DFT results

optB88-vdW run on Cd6SSe5 (space group P3m1), Te(Se) (site 3 of 5), on 1 of 15 sublattice sites finished: substitutional energy = 0.61 eV
PBE run on Ta6In5 (space group P63/mmc), Ag substituting for In (next to 9 Ta), 1 in 20 finished: substitutional energy = 0.91 eV
LAK run on N3NbTa2 (space group Amm2), Cl(N) (next to 2 Nb and 4 Ta), on 1 of 15 sublattice sites (remark: doubtful: it includes the strain energy of another functional's geometry) finished: substitutional energy = 5.73 eV
PBE+D3(BJ) run on Ge2N4Si (space group Pm), C(N) (site 1 of 8), on 1 of 16 sublattice sites (remark: doubtful: it includes the strain energy of another functional's geometry) finished: substitutional energy = 2.76 eV
r²SCAN run on C2GeSi9 (space group Cm), In(Si) (site 4 of 9), on 1 of 18 sublattice sites finished: substitutional energy = 1.52 eV
PBE+rVV10L run on GaInSe2 (space group P-6m2), Cd(Ga), on 1 of 8 sublattice sites (remark: doubtful: it includes the strain energy of another functional's geometry) finished: substitutional energy = 0.75 eV
r²SCAN run on InGa3Se3S (space group P3m1), Cd substituting for In, 1 in 4 (remark: doubtful: it includes the strain energy of another functional's geometry) finished: substitutional energy = 1.18 eV
PET-OMat-S (machine-learned potential) run on In4N3P (space group P-43m), Si(P), on 1 of 4 sublattice sites finished: substitutional energy = 2.22 eV